Calculations on magnesium on the copper site in KCuZrS3 (No. 63) with r2SCAN with HSE06 band edges yield a donor level (+1/0) above E_v of 1.47 eV and a donor ionization energy (+1/0) of 0.02 eV.
Calculations on a neutral missing lanthanum atom in LaRu4B4 (No. 86) (La-rich) with r2SCAN yield an E_form of 5.40 eV.
Calculations on α-CoC2O4·2H2O (20-1) (2 H termination above O, from the bulk band edges) with HSE06 yield an IP of 6.04 eV.
Calculations on ordered In0.5Al0.5N (100) (No. 26) (InN termination above AlN, from the bulk band edges) with r2SCAN yield an IP of 5.12 eV.